Computed values

Calculations on an unsupported 4-cation-layer HfO2 (112) slab cleaved from the tetragonal P42/nmc phase (Miller indices referred to a 3.6 × 3.6 × 5.2 Å cell, clean surface) with PBEsol on r2SCAN+rVV10 geometries (remark: not checked against measurements; the film left that phase as it relaxed, and what it became depends on the search) yield a surface excess energy per unit area relative to the parent crystal, averaged over both sides of 1.374 J m-2, an energy with respect to the bulk monoclinic (P21/c) phase of 914.2 meV per cation and a vacuum-level difference ΔE_vac between the two sides (absolute value) of 0.00 eV.

Calculations on an unsupported (11-20) nanosheet of 14 cation layers taken from the wurtzite polymorph of ZnO (P6_3mc) (zero adsorbate coverage) with r2SCAN+rVV10 (remark: not checked against measurements) yield a bulk-normalized polar displacement at the slab center (component along the bulk polarization) of 100 %, a modulus of the in-plane polar displacement u_IP (cations relative to anions, slab centre) of 0.625 Å and a magnitude of the relative cation–anion displacement along the surface normal in the middle of the slab of 0.002 Å.

Calculations on the gas-phase DEA reaction BBr3(CO) + e⁻ → BBr2(CO)⁻ + Br with CCSD(T)//ωB97X-D3(BJ) (remark: not checked against measurements) yield a thermodynamic energy threshold E_thr at 0 K of 0.94 eV.

Calculations on the reaction O-H* + (O)2SiH(NMe2)* → (O)3SiH* + HNMe2 (later ligand exchange; following O-H* + SiH(NMe2)3 → O-SiH(NMe2)2* + HNMe2 and then O-H* + O-SiH(NMe2)2* → (O)2SiH(NMe2)* + HNMe2; the grafted Si is bonded to two O of the surface) on amorphous SiO2 surface with an OH density of 4.1 nm⁻² (cell cross-section 1.45 nm² parallel to the surface) with transition-state theory on ωB97M-V//r2SCAN+rVV10 (remark: r2SCAN+rVV10 missed its lab check on barriers; may be largely strain; one patch of a glass that a learned potential made; the products lie above the transition state) yield a log10(k/s⁻¹) at 100 °C of 2.8, a log10(k/s⁻¹) at 200 °C of 4.7, a log10(k/s⁻¹) at 300 °C of 5.9 and a log10(k/s⁻¹) at 400 °C of 6.8.

With HSE06 on r2SCAN+rVV10 geometries, we obtain for the antipolar Pbca phase of ZrO2 with Sc substituted on 6.25% of the cation sites and 1.56% of the O sites vacant for charge compensation (epitaxial constraint: polar phase (001), biaxial strain +2%, orientation of lowest energy for this phase, 1 SQS, Zr30Sc2O63) (remark: not checked against measurements) a calculated VBM–CBM gap (counting any defect levels) of 5.02 eV.

With transition-state theory on HSE06-D3(BJ)//r2SCAN+rVV10, we obtain for the reaction NH3(g) + CH3* → NH2* + CH4(g) (exchange with a surface group; the molecule's H atom bonds to the surface group's C atom, and the rest of the molecule stays on the surface) at a surface Ga atom on otherwise H-covered GaN(0001) (H on three top atoms in four, a neighbouring Ga bears H, 1.05 nm² cell) (remark: not checked against measurements) a decadic logarithm of the rate per available site in 1/s, from the gas phase over the barrier, at 1 Torr and 700 °C of 3.8, a decadic logarithm of the rate per available site in 1/s, from the gas phase over the barrier, at 1 Torr and 900 °C of 3.5, a decadic logarithm of the rate per available site in 1/s, from the gas phase over the barrier, at 1 Torr and 1100 °C of 3.3, a log₁₀ of the first-order rate constant for reaction from the adsorbed state, in s⁻¹, at 700 °C of 5.6, a log₁₀ of the first-order rate constant for reaction from the adsorbed state, in s⁻¹, at 900 °C of 6.8 and a log₁₀ of the first-order rate constant for reaction from the adsorbed state, in s⁻¹, at 1100 °C of 7.8.

With r2SCAN+rVV10, we obtain for the removal of one surface atom as IrF6(g) on clean Ir(111) surface after uptake of 7.9 F atoms/nm² (simulation cell with a 0.76 nm² cross-section parallel to the surface) (remark: not checked against measurements; an upper bound) an energy required for removal at the least strongly held site found, any ligands being taken from the surface of 6.58 eV.

Calculations on Ta at the (11-22)[1-100] symmetric tilt grain boundary in hcp Ru (one solute atom per 0.95 nm²) with DFT (PBEsol) (remark: the same calculation in r2SCAN missed its lab check) yield a min E_seg vs. substitutional solute in bulk Ru (E_seg < 0: segregation favored) of -0.37 eV.

Calculations on gaseous Ge(O)H2 (name: dihydridooxogermanium) with CCSD(T)//ωB97X-D3(BJ) (remark: not checked against measurements) yield a VEA of 0.42 eV, an adiabatic electron affinity (AEA) of 0.98 eV and an anion vertical detachment energy of 1.72 eV.

Calculations on Sc-doped wurtzite AlN with Sc on 33.3% of cation sites, confined to alternate (0001) planes (Al32Sc16N48 supercell, cell relaxed to zero stress, no domain walls) with r2SCAN+rVV10 yield a d33 of 14.4 pm/V, a d31 of -5.6 pm/V, a d15 of -3.3 pm/V and an effective piezoelectric coefficient d33,f of a clamped film along c of 8.18 pm/V.

Calculations on electron-impact dissociative attachment of SiCl2(OSiH3) gas forming SiCl(OSiH3) and Cl⁻ with PBE0-D3(BJ)//ωB97X-D3(BJ) (remark: not checked against measurements) yield a thermodynamic energy threshold E_thr at 0 K of -0.59 eV.

Calculations on Pd3NaSi2 (Imm2) (r2SCAN-relaxed structure, c < a < b) with HSE06 + Boltzmann transport with a constant relaxation time (remark: the same calculation in r2SCAN missed its lab check on Hall coefficients for a constant mean free path) yield a normal Hall coefficient at 295 K (low field along a, negative for n-type conduction) of 4.17 ×10⁻¹⁰ m³/C, an ordinary low-field Hall coefficient R_H for B ∥ b at 295 K (negative for electrons) of -12.5 ×10⁻¹⁰ m³/C, a low-field ordinary Hall coefficient R_H at 295 K for B ∥ c of -7.20 ×10⁻¹⁰ m³/C and an ordinary Hall coefficient R_0 in the weak-field limit at 295 K, averaged over directions (negative for electron-like carriers) of -5.17 ×10⁻¹⁰ m³/C.

Calculations on HBr/W(110) with detailed balance with unit sticking on optB88-vdW//rev-vdW-DF2 (remark: the same calculation in rev-vdW-DF2 missed its lab check on binding energies) yield a common logarithm of the desorption rate coefficient k_des in s⁻¹ at 200 °C of 10.0, a common logarithm of the desorption rate coefficient k_des in s⁻¹ at 300 °C of 10.7 and a common logarithm of the desorption rate coefficient k_des in s⁻¹ at 400 °C of 11.2.

Calculations on the transfer of one hydrogen atom from adsorbed Mo(NH2)I to the Mo/N-terminated β-Mo2N(001) surface to leave adsorbed Mo(NH)I with r2SCAN+rVV10//rev-vdW-DF2 (remark: this method puts whole depositions too far uphill; the program warned about an electronic state) yield a reaction energy at infinite separation of the adsorbed species of 0.02 eV.

Calculations on the elementary step CH3CCHC* → CH2CCHC* + H* at the Al/Ir-terminated (110) surface of IrAl with r2SCAN+rVV10//rev-vdW-DF2 (remark: not checked against measurements) yield a reaction energy at infinite separation of the adsorbed species of -0.18 eV.

With ωB97M-V/SMD//B3LYP-D4, we obtain for the aqueous cleavage of the In-O bond of [In(OH)3-OSi(OH)3]⁻ (a cluster model of a silicate of In) by acid hydrolysis with H3O⁺ (explicit solvation by 3 extra waters, 1 molar etchant, hydrolytic mechanism) (remark: this method missed its lab check; includes the metal's uptake of water; the metal may hold too few waters; forms with a further bridge, which can be much lower, were left out) a reactant-complex free energy at 25 °C, referenced to the free reactants of -50.0 kJ mol⁻¹, an activation free energy ΔG‡ for breaking the In-O bond at 25 °C (referenced to infinitely separated reactants) of -11.1 kJ mol⁻¹ and a ΔG(separated reactants → product complex) at 25 °C of -35.8 kJ mol⁻¹.